## amorphous phase of ZrSiO4, reaction Zr-O + H2O → Zr-OH + H-O of one molecule with one Zr-O bond, one bond chosen as representative, 2.12 Å long, coordination 7 O at the attacked Zr and 3 Zr at the leaving O, angles to the bond at that O 109° and 132°
PBE0-D3(BJ) on r²SCAN+rVV10 geometries results
remark: a learned potential made the glass; the attacked bond doesn't fully break
calculated transition-state band gap at Γ: 6.07 eV
calculated Γ-point band gap of the product supercell: 6.12 eV

## adsorbed Mo(NH3)(PF3)2 on β-phase Mo2N(001) with a mixed Mo–N termination
rev-vdW-DF2 results
remark: some starts fell apart, so it may be short-lived
length of the Mo–N bond in the adsorbed state: 2.27 Å